Calculated properties

PBEsol on HSE06 geometries run on 4H-SiC (P63mc), interstitial Ti, 4H polytype, charge +1, spin 3/2, about C3v symmetry, nucleus: C with 4 Si at 1.86 to 1.89 Å, 3.94 Å from the atom with the most spin, mean of 3 alike finished: isotropic ¹³C hyperfine coupling a = 5.89 MHz, axial ¹³C hyperfine coupling b (A∥ = a + 2b) = 0.30 MHz, net spin on the atom (in its Voronoi cell) = 0.010 electrons
r²SCAN+rVV10 run on hydroxylated m-HfO₂(1̄11) with 2.3 terminal and 2.3 bridging OH groups per nm², reaction O-H* + Si2Cl6 → O-Si(SiCl3)Cl2* + HCl (first ligand exchange; SiCl3 = trichlorosilyl), 1.31 nm² surface cell (remark: this method missed its lab check on barriers; a higher saddle may lie on the way; the saddle may be that of another motion) finished: activation barrier (from an intermediate) = 0.87 eV, transition-state energy (relative to the separated reactants) = -1.37 eV, reverse barrier (from an intermediate) = 1.56 eV, overall barrier (largest rise from any state to a later one, desorption included) = 1.38 eV
PBEsol run on (305)[010] symmetric tilt boundary of C11b-MoSi₂ (remark: not checked against measurements; a lower structure may exist) finished: grain boundary energy = 2.057 J/m²
r²SCAN on r²SCAN+rVV10 geometries run on clean α-Al₂O₃(0001) surface, surface O atom (bonded to 2 Al, and to Si of the adsorbate; 0.4 Å above the adsorbate-free surface's top heavy atom) beside intact adsorbed SiHCl3, adsorbate coverage of 0.73 per nm² (remark: at best metastable, as a reacted form is lower; a bond of the surface opens) finished: Bader charge of O (ground state) = -1.65 e, Bader charge of O (with the core hole, counting its charge) = -0.96 e
CCSD(T)//ωB97X-D3(BJ) run on dissociative attachment process e + SnOI → I + SnO⁻ in the gas phase (remark: not checked against measurements) finished: thermochemical threshold energy at 0 K = -0.10 eV
r²SCAN+rVV10 run on H-covered (0001̄) surface of AlN, reaction SiH4(g) + H* → SiH3* + H2(g) (exchange with a surface group; the molecule's H atom bonds to the surface group's H atom, and the rest of the molecule stays on the surface) at a surface N atom, H coverage of 3/4 monolayer, surface supercell of 1.00 nm² (remark: not checked against measurements) finished: adsorption energy before reaction (negative if bound) = -0.36 eV, reaction energy (from the separated reactants to the separated products) = -0.31 eV, reaction energy (from the separated reactants to the adsorbed products, before desorption) = -0.41 eV, desorption energy of the gaseous product = 0.10 eV
B2GP-PLYP-D3(BJ)//ωB97X-D3(BJ) run on loss of Cl⁻ from AlCl₂(NH₂) on gas-phase electron attachment to leave neutral AlCl(NH₂) (remark: not checked against measurements) finished: thermochemical threshold energy at 0 K = 1.53 eV
DLPNO-CCSD(T)/CBS//B3LYP-D4 plus ωB97M-V/SMD solvation run on reaction H₂O₂ + GeF₃(SiH₃) → H₂O + GeF₃(OSiH₃) in aqueous solution, undissociated species, c = 1 mol/L, pure H2O as implicit solvent only (remark: checked against only a few measurements) finished: Gibbs energy of reaction at 25 °C = -413.7 kJ/mol
optB88-vdW//r²SCAN+rVV10 run on clean (111) facet of Cu, reaction CoCp2 → C10H9Co* + H* (by C-H scission; CoCp2 = bis(cyclopentadienyl)cobalt), 0.88 nm² supercell (remark: not checked against measurements) finished: reaction energy (from the separated reactants to the adsorbed products, with the surface annealed) = -0.84 eV
B2GP-PLYP-D3(BJ)//ωB97X-D3(BJ) run on the gas-phase ion-pair formation e⁻ + TaF5(thf) → TaF5⁻ + THF⁺ + e⁻, thf: tetrahydrofuran (remark: not checked against measurements) finished: thermochemical threshold energy at 0 K = 9.62 eV
harmonic transition-state theory on rev-vdW-DF2 run on cyclo[CCH(O)CHCHCHCH]_ads → cyclo[CCCH(O)CHCHCH]_ads + H_ads at the ruthenium (101̄1) surface (remark: this method missed its lab check on barriers) finished: log10 of the forward rate constant in s⁻¹ (200 °C) = 9.2, log10 of the forward rate constant in s⁻¹ (300 °C) = 9.9, log10 of the forward rate constant in s⁻¹ (400 °C) = 10.4, log10 of the backward rate constant in s⁻¹ (300 °C, per site at unit coverages) = 8.5
CCSD(T)//PBE0-D3(BJ) run on gas-phase reaction Zr(MeCp)2Me(OMe) + H2O → Zr(MeCp)2(OH)(OMe) + CH4 (remark: not checked against measurements; the barrier from the reactants' complex may be much higher) finished: activation enthalpy at 298 K (one step, from separated reactants) = 46.2 kJ/mol
ωB97M-V//ωB97X-D3(BJ) run on dissociation of gaseous CHFClI⁺ into CHFI and Cl⁺ (remark: not checked against measurements) finished: dissociation energy at 0 K = 6.60 eV
LAK on r²SCAN geometries run on amorphous Ga-Zn oxide (Ga:Zn = 1:1), O atom (bonded to 1 Ga and 3 Zn; to 1 Ga and 2 Zn without the defect; 2.68 Å from the defect) at an O vacancy holding one H (charge -1; as H on metal; the missing O was bonded to 2 Ga and 1 Zn; nearest metals Ga at 1.9 Å, Zn at 1.9 Å, Ga at 2.4 Å, Zn at 3.2 Å and Ga at 3.3 Å) (remark: such values missed their lab check; a learned potential made the glass; metals trap two of the electrons, and in HSE06 such forms are almost never as stable as charge +1) finished: quadrupole coupling C_Q of ¹⁷O = 2.36 MHz
harmonic transition-state theory on r²SCAN+rVV10//rev-vdW-DF2 run on the reaction TaCp(CO)* → Ta(CO)* + (Cp)* on Al-terminated Al3Ta(110) (remark: the same calculation in rev-vdW-DF2 missed its lab check on barriers; only an estimate, as no saddle converged) finished: log10 of the forward rate constant in s⁻¹ (200 °C) = -18.2, log10 of the forward rate constant in s⁻¹ (300 °C) = -12.7, log10 of the forward rate constant in s⁻¹ (400 °C) = -8.8, log10 of the backward rate constant in s⁻¹ (300 °C, per site at unit coverages) = 6.4
HISS run on S-decorated O vacancy near the interface of amorphous Al₂O₃ on amorphous In₃GaZn₂O₈, distance from interface 1 into the amorphous Al₂O₃: 0.4 Å (remark: one site in one model; the same calculation in HSE06 missed its lab check) finished: transition level above valence band of amorphous In3GaZn2O8 (+2/0) = 2.24 eV